monolayer MoS2 on a polar monolayer of α-In2Se3-type Al2Se3 (2×2 on √3×√3 cells, rotated by 30°, the polar layer strained to fit, as the polar layer's dipole switches from away from MoS2 to toward it) was studied in optB86b-vdW (remark: not checked against measurements), where its change in energy equals 0.27 meV/Å², its change in the electrostatic potential step (vacuum above minus below) equals 3.578 V, its change in the conduction band offset (MoS2's edge minus the polar layer's) equals -2.021 eV and its change in the mean electrostatic potential at MoS2's atoms relative to the polar layer's equals 1.766 V. N occupying the oxygen site in amorphous 1:1:4 In-Ga-Zn oxide (4-fold O site, pre-defect Zn–O distances 1.94/1.99/2.01/2.02 Å) was studied in HSE06 (relaxed in HSE06) (remark: a learned potential made the glass; not checked against measurements, and a related check on crystals missed; the RPA puts such levels lower in energy; one site in one model; may include the glass's own relaxation; includes a lasting rearrangement of the glass), where its transition level below conduction band (+1/-1) equals 0.75 eV. 4H-type SrCeO3 (P31c, cell relaxed at zero pressure) was studied in r²SCAN+rVV10 (remark: not checked against measurements; the 4H hexagonal cell is probably only metastable; the 4H hexagonal cell's phonons weren't tested), where its shortest lattice constant equals 6.147 Å, its middle lattice constant equals 6.147 Å, its longest lattice constant equals 10.749 Å, its volume per formula unit equals 87.94 Å³ and its largest displacement from an ideal site equals 1.28 Å. The band of the bend of OH bonded to Si (the higher in wavenumber of 2 such; one mode per cell) at the reacting site after the step O-H* + SiPh(OMe)3 → O-SiPh(OMe)2* + MeOH on α-cristobalite SiO2(101) slab bearing 4.9 single silanols (≡Si-OH) per square nanometer of surface (simulation cell of 1.6 nm²) was studied in rev-vdW-DF2 (remark: such values missed their lab check in r2SCAN+rVV10; the product may have lower forms), where its harmonic wavenumber equals 1033 cm-1.